* In2Ga4ScAlSe12 (No. 1), ε_biax = +1.5% in the (010) plane: DFT-PBEsol volume 24 Å³ per atom
* ZrSSe (No. 156): PBE+D3(BJ) K0 38 GPa
* TiReS2Se2 (No. 187): DFT (r2SCAN) (remark: doubtful: it includes the strain energy of another functional's geometry) formation enthalpy -0.7 eV/atom
* WVO4 (No. 65), ε_biax = +1% in the (010) plane: LAK net spin moment 0.4 Bohr magnetons per atom